When α-B (-2% biaxial strain in the (0001) plane) is calculated with vdW-DF2, the hole effective mass mh* harmonically averaged over directions is 0.279 mₑ. In the lab, unstrained B (β-rhombohedral, R-3m) shows a hole mass of 1.8 m_e. When cubic Li3Sb (Fm-3m, no. 225) (+1.6% uniaxial strain along [110], other dimensions held) is calculated with GLLB-SC, the hole effective mass mh* harmonically averaged over directions is 0.314 mₑ.